Simulation summary

* wurtzite AlN (P63mc), Pt(Al), 1×10²⁰ cm⁻³ defects in the -3 charge state, Pt displaced from the lattice site on relaxation, without phonon–carrier scattering: PBEsol (partly with r2SCAN force constants) + T-matrix and Boltzmann transport (remark: the same calculation in r2SCAN missed its lab check on dopants that give free carriers; the defect's scattering is probably a little low) average phonon-defect scattering rate at 2 THz due to force-constant changes only 1.5 ns⁻¹, average phonon-defect scattering rate at 3 THz due to force-constant changes only 10 ns⁻¹, average phonon-defect scattering rate at 4 THz due to force-constant changes only 150 ns⁻¹, average phonon-defect scattering rate at 6 THz due to force-constant changes only 230 ns⁻¹, average phonon-defect scattering rate at 8 THz due to force-constant changes only 210 ns⁻¹, average phonon-defect scattering rate at 12 THz due to force-constant changes only 170 ns⁻¹
* wurtzite BeO (P63mc), Li on Be's site, charge -1, no free-carrier scattering, 1e20 defects/cm³: r2SCAN + T-matrix and Boltzmann transport (remark: this method missed its lab check on dopants that give free carriers; the defect's scattering is probably a little low) average phonon-defect scattering rate at 3 THz due to force-constant changes only 0.28 ns⁻¹, average phonon-defect scattering rate at 4 THz due to force-constant changes only 0.98 ns⁻¹, average phonon-defect scattering rate at 6 THz due to force-constant changes only 7.0 ns⁻¹, average phonon-defect scattering rate at 8 THz due to force-constant changes only 44 ns⁻¹, average phonon-defect scattering rate at 12 THz due to force-constant changes only 70 ns⁻¹, average phonon-defect scattering rate at 16 THz due to force-constant changes only 66 ns⁻¹
* c-In2O3, Nb(In), indium site of C2 point symmetry, charge q = +2, scattering from mobile carriers omitted, [defect] = 1 × 10²⁶ m⁻³: r2SCAN + T-matrix and Boltzmann transport (remark: this method missed its lab check on dopants that give free carriers; the defect's scattering is probably a little low) average phonon-defect scattering rate at 0.5 THz due to force-constant changes only 0.020 ns⁻¹, average phonon-defect scattering rate at 1 THz due to force-constant changes only 0.32 ns⁻¹, average phonon-defect scattering rate at 1.5 THz due to force-constant changes only 1.7 ns⁻¹, average phonon-defect scattering rate at 2 THz due to force-constant changes only 6.2 ns⁻¹, average phonon-defect scattering rate at 3 THz due to force-constant changes only 42 ns⁻¹, average phonon-defect scattering rate at 4 THz due to force-constant changes only 53 ns⁻¹
* β-Ga2O3, Cr(Ga), defect density 1e20 cm⁻³, oct. Ga site, charge state 0, 2S = 3: HSE06 (partly with r2SCAN force constants) + T-matrix and Boltzmann transport (remark: the same calculation in r2SCAN missed its lab check; leaves out scattering by the defect's spin or reorientation) average phonon-defect scattering rate at 1.5 THz due to force-constant changes only 0.18 ns⁻¹, average phonon-defect scattering rate at 2 THz due to force-constant changes only 0.73 ns⁻¹, average phonon-defect scattering rate at 3 THz due to force-constant changes only 2.4 ns⁻¹, average phonon-defect scattering rate at 4 THz due to force-constant changes only 15 ns⁻¹, average phonon-defect scattering rate at 6 THz due to force-constant changes only 22 ns⁻¹
* 4H-SiC (P63mc), N on C's site, 4H polytype, hexagonal (h) C site, charge +1, no free-carrier scattering, 1e20 defects/cm³: HSE06 (partly with r2SCAN force constants) + T-matrix and Boltzmann transport (remark: the same calculation in r2SCAN missed its lab check on dopants that give free carriers; the defect's scattering is probably a little low) average phonon-defect scattering rate at 2 THz due to force-constant changes only 0.0022 ns⁻¹, average phonon-defect scattering rate at 3 THz due to force-constant changes only 0.013 ns⁻¹, average phonon-defect scattering rate at 4 THz due to force-constant changes only 0.047 ns⁻¹, average phonon-defect scattering rate at 6 THz due to force-constant changes only 0.31 ns⁻¹, average phonon-defect scattering rate at 8 THz due to force-constant changes only 1.6 ns⁻¹, average phonon-defect scattering rate at 12 THz due to force-constant changes only 9.2 ns⁻¹
* GaInZnO4 (R3m), Sn(Zn), ordered model, q = +2, n_def = 1×10²⁰ cm⁻³, without phonon-carrier scattering: r2SCAN + T-matrix and Boltzmann transport (remark: this method missed its lab check on dopants that give free carriers; the defect's scattering is probably a little low; the real, disordered material conducts heat much less well) average phonon-defect scattering rate at 0.5 THz due to force-constant changes only 0.011 ns⁻¹, average phonon-defect scattering rate at 1 THz due to force-constant changes only 0.16 ns⁻¹, average phonon-defect scattering rate at 1.5 THz due to force-constant changes only 0.94 ns⁻¹, average phonon-defect scattering rate at 2 THz due to force-constant changes only 6.0 ns⁻¹, average phonon-defect scattering rate at 3 THz due to force-constant changes only 34 ns⁻¹, average phonon-defect scattering rate at 4 THz due to force-constant changes only 31 ns⁻¹
* zinc-blende AlAs (F-43m), H(i), q = -1, n_def = 1 × 10²⁰ cm⁻³, no scattering by free carriers: PBEsol (partly with r2SCAN force constants) + T-matrix and Boltzmann transport (remark: the same calculation in r2SCAN missed its lab check on dopants that give free carriers; the defect's scattering is probably a little low) average phonon-defect scattering rate at 0.5 THz due to force-constant changes only 0.026 ns⁻¹, average phonon-defect scattering rate at 1 THz due to force-constant changes only 0.60 ns⁻¹, average phonon-defect scattering rate at 1.5 THz due to force-constant changes only 13 ns⁻¹, average phonon-defect scattering rate at 2 THz due to force-constant changes only 88 ns⁻¹, average phonon-defect scattering rate at 3 THz due to force-constant changes only 62 ns⁻¹, average phonon-defect scattering rate at 4 THz due to force-constant changes only 54 ns⁻¹
* wurtzite ZnO, P(Zn), q = +3, n_def = 1 × 10²⁰ cm⁻³, no scattering by free carriers: HSE06 (partly with r2SCAN force constants) + T-matrix and Boltzmann transport (remark: the same calculation in r2SCAN missed its lab check on dopants that give free carriers; the defect's scattering is probably a little low) average phonon-defect scattering rate at 1.5 THz due to force-constant changes only 16 ns⁻¹, average phonon-defect scattering rate at 2 THz due to force-constant changes only 190 ns⁻¹, average phonon-defect scattering rate at 3 THz due to force-constant changes only 130 ns⁻¹, average phonon-defect scattering rate at 4 THz due to force-constant changes only 150 ns⁻¹
* cubic BN, Zn dopant on a B site, q = -1, defect density 1×10²⁰ cm⁻³, without phonon-carrier scattering: HSE06 (partly with r2SCAN force constants) + T-matrix and Boltzmann transport (remark: the same calculation in r2SCAN missed its lab check on dopants that give free carriers; the defect's scattering is probably a little low) average phonon-defect scattering rate at 3 THz due to force-constant changes only 0.063 ns⁻¹, average phonon-defect scattering rate at 4 THz due to force-constant changes only 0.21 ns⁻¹, average phonon-defect scattering rate at 6 THz due to force-constant changes only 1.2 ns⁻¹, average phonon-defect scattering rate at 8 THz due to force-constant changes only 5.5 ns⁻¹, average phonon-defect scattering rate at 12 THz due to force-constant changes only 96 ns⁻¹, average phonon-defect scattering rate at 16 THz due to force-constant changes only 120 ns⁻¹
* C (Fd-3m), H on C's site, charge -1, 2 unpaired electrons, H relaxed off the site, no free-carrier scattering, 1e20 defects/cm³: HSE06 (partly with r2SCAN force constants) + T-matrix and Boltzmann transport (remark: the same calculation in r2SCAN missed its lab check on dopants that give free carriers; leaves out scattering by the defect's spin or reorientation; from a small supercell, whose images affect the defect strongly) average phonon-defect scattering rate at 4 THz due to force-constant changes only 0.33 ns⁻¹, average phonon-defect scattering rate at 6 THz due to force-constant changes only 2.1 ns⁻¹, average phonon-defect scattering rate at 8 THz due to force-constant changes only 15 ns⁻¹, average phonon-defect scattering rate at 12 THz due to force-constant changes only 58 ns⁻¹, average phonon-defect scattering rate at 16 THz due to force-constant changes only 160 ns⁻¹, average phonon-defect scattering rate at 24 THz due to force-constant changes only 100 ns⁻¹
* zinc-blende GeSi (F-43m), interstitial P, ordered model, charge +1, no free-carrier scattering, 1e20 defects/cm³: HSE06 (partly with r2SCAN force constants) + T-matrix and Boltzmann transport (remark: the same calculation in r2SCAN missed its lab check on dopants that give free carriers; from a small supercell, whose images affect the defect strongly; the real, disordered material conducts heat much less well; rough, as an atom is too loosely held to be harmonic) average phonon-defect scattering rate at 0.5 THz due to force-constant changes only 0.0064 ns⁻¹, average phonon-defect scattering rate at 1 THz due to force-constant changes only 12 ns⁻¹, average phonon-defect scattering rate at 1.5 THz due to force-constant changes only 1.3 ns⁻¹, average phonon-defect scattering rate at 2 THz due to force-constant changes only 6.4 ns⁻¹, average phonon-defect scattering rate at 3 THz due to force-constant changes only 71 ns⁻¹, average phonon-defect scattering rate at 4 THz due to force-constant changes only 130 ns⁻¹
* zinc-blende BP, Na(i), q = +1, n_def = 1 × 10²⁰ cm⁻³, no scattering by free carriers: PBEsol (partly with r2SCAN force constants) + T-matrix and Boltzmann transport (remark: the same calculation in r2SCAN missed its lab check on dopants that give free carriers) average phonon-defect scattering rate at 1.5 THz due to force-constant changes only 0.036 ns⁻¹, average phonon-defect scattering rate at 2 THz due to force-constant changes only 0.11 ns⁻¹, average phonon-defect scattering rate at 3 THz due to force-constant changes only 0.61 ns⁻¹, average phonon-defect scattering rate at 4 THz due to force-constant changes only 2.1 ns⁻¹, average phonon-defect scattering rate at 6 THz due to force-constant changes only 16 ns⁻¹, average phonon-defect scattering rate at 8 THz due to force-constant changes only 73 ns⁻¹